CsFeTiO4 in R32 by r2SCAN+U => ΔEf -2.42 eV/atom
scheelite-type lithium ytterbium fluoride by r2SCAN+rVV10 => ΔEf -3.88 eV/atom
rhombohedral chromium(III) fluoride in R-3c, no. 167 by r2SCAN+U => volume per atom 11.6 Å3/atom
orthorhombic nickel carbodiimide in Pnnm, no. 58 by DFT-r2SCAN => ΔEf 0.12 eV/atom